DFT results

orthorhombic BaSrHfTiO6 in Pmmm | SevenNet-0 (machine-learned potential) | Hill shear modulus: 95.36 GPa | Hill Young's modulus EH: 239.8 GPa
orthorhombic BaCaTi2O6 in Imm2 | SevenNet-0 (machine-learned potential) | V/N: 12.9 Å³/atom
La2VAlO6 in P4/mmm | PET-OMat-S (machine-learned potential) | V/N: 11.8 Å³/atom
tetragonal Ta5Ge3 in I4/mcm, biaxial ε∥ = +1%, (001) plane | revPBE | average DOS within approximately ±0.4 eV of the Fermi level: 0.383 states/eV per atom
monoclinic Sc2YN3 in C2/m | PET-OMat-S (machine-learned potential) | Hill shear modulus: 132.6 GPa | Hill Young's modulus EH: 317.5 GPa
tetragonal Fe2CoNi in P4/mmm | DFT-r2SCAN | density of states at the Fermi level: 1.009 states/eV per atom | mean Fermi speed: 2.965 10⁵ m/s | spin polarisation of the electronic states near the Fermi level: -72.76 % | max. atomic spin moment ms: 3.042 μ_B
rhombohedral CuTaO3 in R-3c | vdW-DF-C09 | electron effective mass m*: 0.56 m0
tetragonal BaSrHf2O6 in P4/mmm | PW91 | electron effective mass m*: 0.47 m0
rhombohedral SnCd4SeTe4 in R3m | DFT-PBEsol | calculated density: 7.183 g/cc | mean NN distance: 2.959 Å | unit-cell edge length a: 4.226 Å | unit cell dimension c: 51.92 Å | average Cd-site bond length (6 nearest neighbors): 2.974 Å
Ir2Ni2SiGe3 in Pm | DFT-PBEsol (remark: doubtful: the k-mesh, or the interpolation on it, may be too coarse) | average DOS within approximately ±0.2 eV of the Fermi level: 0.318 states/eV per atom
Ni4SiGe3 in Pm | DFT-PBE | V/N: 13.5 Å³/atom
SnGeS2, two-dimensional (2D) nanosheet, ΔL/L0 = +1.5% along the in-plane direction orthogonal to a shortest lattice vector, other dimensions clamped | rev-vdW-DF2 | E_strained − E_unstrained: 0.352 meV atom⁻¹ | 2D uniaxial stress σ (positive in tension): 0.541 N/m
orthorhombic HfSnO4 in Pmc21, at the lattice parameters of HfTiO4 | revTPSS | calculated lowest direct bandgap: 3.172 eV
triclinic aluminum tantalate in P1, Cm atomic arrangement with 62% mixed pairs | DFT-PBE | calculated density: 5.890 g/cc | mean NN distance: 1.822 Å [experiment: AlTaO4 (alumotantite, Pbcn): density 7.47 g/cm³]
Sc2PbSnO6 in R3 | DFT-PBE | calculated band gap Eg: 2.31 eV
trigonal silica in P3221, under 9 GPa | non-SCC DFTB (tight binding) | enthalpy difference with respect to the P3121 structure: 0.000 meV atom⁻¹